Q: What does RPBE give for Y segregant at the Σ3 (111)[1-10] STGB in bcc Mo (one segregated atom for every 0.69 nm² of boundary) (remark: only its sign in r2SCAN was checked against measurements)?
A: The Δ(2γ_int) per solute atom in the Rice-Wang model, solute at its most stable site on either fracture surface (negative = embrittling) is -1.97 eV.

Q: What does r2SCAN+rVV10 give for W substitution for Si at the Si-terminated CoSi2(111) ∥ bilayer graphene CSL interface (1.10 nm² per solute atom, 3:7 coincidence of surface unit cells, 10.9° in-plane rotation, strain in graphene of 0.1% and 0.1%) (remark: the same calculation in r2SCAN missed its lab check; an idealized interface, with no sites tried inside the graphene)?
A: The ΔW_sep per solute atom (Rice-Wang), solute on the CoSi2 fracture surface, negative for embrittlement is 0.02 eV and the change in work of separation per unit area, solute on the CoSi2 fracture surface is 0.00 J/m².

Q: What does DFT (PBEsol) give for V at the Σ3 (111)[1-10] symmetric tilt grain boundary in fcc Cu (one solute atom per 0.66 nm²) (remark: only its sign in r2SCAN was checked against measurements)?
A: The Δ(2γ_int) per solute atom in the Rice-Wang model, solute at its most stable site on either fracture surface (negative = embrittling) is -0.01 eV.

Q: What does DFT (r2SCAN) give for Ni-site W at the (011) twin boundary in NiSi (MnP structure type) (one segregated atom for every 0.66 nm² of boundary) (remark: not checked against measurements)?
A: The Δ(2γ_int) per solute atom in the Rice-Wang model, solute at its most stable site on either fracture surface (negative = embrittling) is -0.09 eV, the change in the Griffith work of interfacial separation due to the solute (most stable site on either fracture surface) is -0.02 J/m² and the free surface segregation energy E_seg (bulk NiSi substitutional reference, solute in its lowest-energy site on either fracture surface, exothermic negative) is -0.25 eV.

Q: What does RPBE give for Al substituting for Si at the coincidence interface of Si-terminated NiSi2(111) with O-terminated α-quartz SiO2(0001) (one solute atom per 0.88 nm², matched at 7:4 surface cells, rotated by 19.1°, SiO2 strained by 2.4% and 2.4%) (remark: the same calculation in r2SCAN missed its lab check; an idealized interface, with no sites tried inside the SiO2; the partner has distorted; the conductor would break within itself first; the bare oxygen-rich face may have a lower form)?
A: The ΔW_sep per solute atom (Rice-Wang), solute on the NiSi2 fracture surface, negative for embrittlement is 0.66 eV.

Task: estimate the RPBE result for F at the coincidence interface of Cu(111) with Al-terminated α-Al2O3(0001) (one solute atom per 0.72 nm², matched at 13:4 surface cells, rotated by 13.9°, Al2O3 strained by -4.2% and -4.2%) (remark: the same calculation in r2SCAN missed its lab check; an idealized interface, with no sites tried inside the Al2O3; the cell's two interfaces act on each other across the thin layer; the fracture surfaces are metastable).
Answer: solute-induced change in the work of separation per solute atom in the Rice-Wang model, solute on the Cu side after fracture (negative = embrittling) -0.43 eV

Q: What does RPBE give for ruthenium at the coincidence-lattice interface of molybdenum (110) with the nitrogen-terminated (111) face of TiN (interfacial solute density of one atom per 0.98 nm², 14:13 surface cells in coincidence at 0.8°, TiN side strained by 0.2% and -2.7%) (remark: the same calculation in r2SCAN missed its lab check; an idealized interface, with no sites tried inside the TiN; the fracture surfaces are metastable)?
A: The solute-induced change in the work of separation per solute atom in the Rice-Wang model, solute on the Mo side after fracture (negative = embrittling) is -0.41 eV.

Q: What does DFT (PBEsol) give for S at the Σ5 (210)/[001] symmetric tilt GB in body-centred cubic W (one segregated atom for every 0.90 nm² of boundary) (remark: only its sign in r2SCAN was checked against measurements)?
A: The change in Griffith work of interfacial separation per solute atom (Rice-Wang, negative if embrittling), solute kept at the site where cleavage finds it is -2.24 eV.